Simulation summary

DFT (r2SCAN) run on tetragonal Co2Hf3Mn (P4/mmm) finished: electrons per atom (filled shells, Hf 5d) = 3.2, band centre from the Fermi level (filled shells, Hf 5d) = -2.32 eV, electrons per atom (filled shells, Mn 3d) = 6.0, band centre from the Fermi level (filled shells, Mn 3d) = -1.19 eV, electrons per atom (filled shells, Co 3d) = 7.8, band centre from the Fermi level (filled shells, Co 3d) = -2.28 eV
DFT (r2SCAN) run on Pr2Mn3Cu9P7 (P-6) finished: electrons per atom (filled shells, P 3p) = 4.2, band centre from the Fermi level (filled shells, P 3p) = -4.58 eV
r2SCAN+rVV10 run on triclinic C13H13FO4S (P-1) finished: electrons per atom (filled shells, S 3p) = 2.8, band centre from the valence band top (filled shells, S 3p) = -4.87 eV, electrons per atom (filled shells, F 2p) = 5.3, band centre from the valence band top (filled shells, F 2p) = -5.83 eV
DFT (r2SCAN) run on UPtGa (P-62m) finished: electrons per atom (filled shells, U 6d) = 2.7, band centre from the Fermi level (filled shells, U 6d) = -3.21 eV, electrons per atom (filled shells, U 5f) = 3.0, band centre from the Fermi level (filled shells, U 5f) = -0.74 eV, electrons per atom (filled shells, Pt 5d) = 8.7, band centre from the Fermi level (filled shells, Pt 5d) = -4.23 eV
r2SCAN+rVV10 run on Fr3TlO2 (P21/m) finished: electrons per atom (filled shells, Tl 6s) = 1.6, band centre from the valence band top (filled shells, Tl 6s) = -4.61 eV, electrons per atom (filled shells, Tl 6p) = 1.2, band centre from the valence band top (filled shells, Tl 6p) = -1.66 eV, electrons per atom (filled shells, O 2p) = 5.2, band centre from the valence band top (filled shells, O 2p) = -1.04 eV
DFT (r2SCAN) run on monoclinic AgAlGaZn2 (P21/m) finished: electrons per atom (filled shells, Ga 4p) = 2.6, band centre from the Fermi level (filled shells, Ga 4p) = -3.31 eV, electrons per atom (filled shells, Al 3p) = 2.5, band centre from the Fermi level (filled shells, Al 3p) = -3.92 eV
DFT (r2SCAN) run on orthorhombic Bi3C2Sc7 (Cmmm) finished: electrons per atom (filled shells, Bi 6p) = 3.9, band centre from the Fermi level (filled shells, Bi 6p) = -3.51 eV
r2SCAN+U+rVV10 run on trigonal AgCl9Mn2Tl3 (P-3m1) finished: electrons per atom (filled shells, Tl 6s) = 2.0, band centre from the Fermi level (filled shells, Tl 6s) = -3.94 eV, electrons per atom (filled shells, Tl 6p) = 0.7, electrons per atom (filled shells, Ag 4d) = 9.7, band centre from the Fermi level (filled shells, Ag 4d) = -3.04 eV, electrons per atom (filled shells, Mn 3d) = 5.1
DFT (r2SCAN) run on tetragonal Co4PdPt5 (P4/mmm) finished: electrons per atom (filled shells, Co 3d) = 7.6, band centre from the Fermi level (filled shells, Co 3d) = -2.76 eV, electrons per atom (filled shells, Pd 4d) = 9.3, band centre from the Fermi level (filled shells, Pd 4d) = -2.68 eV, electrons per atom (filled shells, Pt 5d) = 9.0, band centre from the Fermi level (filled shells, Pt 5d) = -3.66 eV
r2SCAN+rVV10 run on Rb7AuO2I2 (Imm2) finished: electrons per atom (filled shells, Rb 4p) = 6.0, band centre from the valence band top (filled shells, Rb 4p) = -11.43 eV, electrons per atom (filled shells, Au 5d) = 10, band centre from the valence band top (filled shells, Au 5d) = -3.58 eV, electrons per atom (filled shells, O 2p) = 5.4, band centre from the valence band top (filled shells, O 2p) = -0.28 eV
DFT (r2SCAN) run on orthorhombic FeNi2Zn (Cmmm) finished: electrons per atom (filled shells, Fe 3d) = 6.6, band centre from the Fermi level (filled shells, Fe 3d) = -3.47 eV, electrons per atom (filled shells, Ni 3d) = 8.9, band centre from the Fermi level (filled shells, Ni 3d) = -2.28 eV, electrons per atom (filled shells, Zn 3d) = 10, band centre from the Fermi level (filled shells, Zn 3d) = -7.50 eV
r2SCAN+rVV10 run on monoclinic Br6Ge2RbTl (C2/c) finished: electrons per atom (filled shells, Rb 4p) = 6.0, band centre from the valence band top (filled shells, Rb 4p) = -9.70 eV, electrons per atom (filled shells, Tl 6s) = 2.0, band centre from the valence band top (filled shells, Tl 6s) = -3.61 eV, electrons per atom (filled shells, Tl 6p) = 0.8, electrons per atom (filled shells, Ge 4s) = 1.8
DFT (r2SCAN) run on triclinic MoNb12O33 (P1) finished: electrons per atom (filled shells, Nb 4d) = 2.5, band centre from the valence band top (filled shells, Nb 4d) = -3.65 eV, electrons per atom (filled shells, Mo 4d) = 3.4, band centre from the valence band top (filled shells, Mo 4d) = -4.09 eV, electrons per atom (filled shells, O 2p) = 4.8, band centre from the valence band top (filled shells, O 2p) = -2.35 eV
DFT (r2SCAN) run on tetragonal CaGaPRu2 (I4mm) finished: electrons per atom (filled shells, P 3p) = 3.5, band centre from the Fermi level (filled shells, P 3p) = -4.61 eV
DFT (r2SCAN) run on monoclinic GeMn3Zr2 (C2/m) finished: electrons per atom (filled shells, Zr 4d) = 3.2, band centre from the Fermi level (filled shells, Zr 4d) = -1.75 eV, electrons per atom (filled shells, Mn 3d) = 5.6, band centre from the Fermi level (filled shells, Mn 3d) = -2.77 eV, electrons per atom (filled shells, Ge 4s) = 1.4, band centre from the Fermi level (filled shells, Ge 4s) = -9.39 eV
DFT (r2SCAN) run on rhombohedral HfSn4V6 (R-3m) finished: electrons per atom (filled shells, Sn 5p) = 3.1, band centre from the Fermi level (filled shells, Sn 5p) = -3.45 eV